HSE06 predicts that V$_\text{Ti}$–V$_\text{O}$ in antiferrodistortive STO (charge -1, spin 1/2, on the O site with 4 Sr and 2 Ti at a mean 2.49 Å, about C1 symmetry, nucleus: Sr with 12 O at 2.64 to 3.02 Å, 3.02 Å from the atom with the most spin) (remark: this charge is never the stable one; some of the distortion may be the host's own) has an electric quadrupole coupling constant of strontium-87 of 26.6 MHz, a quadrupole asymmetry parameter of 0.36 and a spin-up minus spin-down electron count in the atom's Voronoi cell of 0.000 electrons.